DFT results

formula & case & method & remark & outward kinetic energy left to the TiCl2 once it has escaped (estimated after a recoil of 11.29 eV) [eV] & outward kinetic energy left to the TiCl2 once it has escaped (estimated after a recoil of 11.91 eV) [eV] & outward kinetic energy left to the TiCl2 once it has escaped (estimated after a recoil of 13.02 eV) [eV] \\
\hline
TiN(100) with each replaced N exchanged for 3 Cl, 2.8 per nm², starting from the bare surface & recoil ejection of TiCl2 from the surface, outward normal recoil on the TiCl₂ moiety as a whole, bridging ligands shared with neighbours included, surface coordination 3 Ti-N/5 Cl-Ti, Ti 2.69 Å down from the highest atom, 0.71 nm² surface cell, 0 K & r2SCAN molecular dynamics & not checked against measurements & 0.31 & 1.01 & 1.85 \\